Crystal; Space group; Case; Method; Remark; Surface energy [J m⁻²]
rhombohedral CdCN2; R-3m, No. 166; (11-20) facet, 15.9-Å-thick slab; r2SCAN; -; 0.57
V3GaC; Cmcm; (110) surface, 11.3 Å film; MACE-MPA-0 (machine-learned potential); -; 2.68
monoclinic Mo8WNb2; C2/m, No. 12; (001) facet, 13.6-Å-thick slab; rev-vdW-DF2; doubtful: it includes the strain energy of another functional's geometry; 3.44
tetragonal NbTa4C4; I4/m, No. 87; (001) facet, 4.4-Å-thick slab; PET-OMat-S (machine-learned potential); -; 1.85
orthorhombic RhTaP; Pnma, No. 62; (010) facet, 7.5-Å-thick slab; MACE-MPA-0 (machine-learned potential); -; 1.94
hexagonal ScYCS; P63mc, No. 186; (11-20) facet, 8.9-Å-thick slab; r2SCAN; -; 1.63
tetragonal TiZrSi; I4/mmm, No. 139; (001) facet, 14.7-Å-thick slab; r²SCAN+SOC; -; 1.83
tetragonal Al2IrRu3Ta2; P4mm, No. 99; (110) facet, 10.8-Å-thick slab; r²SCAN+SOC; doubtful: it includes the strain energy of another functional's geometry; 2.15